Ba3Si2O7 (C2/m, no. 12) was studied in hybrid DFT (HSE06), where its energy of formation equals -3.03 eV per atom.
Within PBE0, BaPb2F6 (Pnma, no. 62) is found to have an energy of formation of -2.94 eV per atom.
Within DFT (r2SCAN), LiCu3S2 (P21, no. 4) is found to have an energy of formation of -0.49 eV per atom.
Within DFT (r2SCAN), CsTl4F5 (P-1, no. 2) is found to have an energy of formation of -2.03 eV per atom.
Na3AgBi2O6 (C2) was studied in DFT (r2SCAN), where its energy of formation equals -1.29 eV per atom.
Within r2SCAN+rVV10, SrLu2PtO5 (P4/mbm, no. 127) is found to have an energy of formation of -2.97 eV per atom.
SmZnPO (R-3m, no. 166) was studied in DFT (r2SCAN), where its energy of formation equals -2.07 eV per atom.
RbSc2Cl2F5 (I4/mmm, no. 139) was studied in r2SCAN+rVV10, where its energy of formation equals -3.53 eV per atom.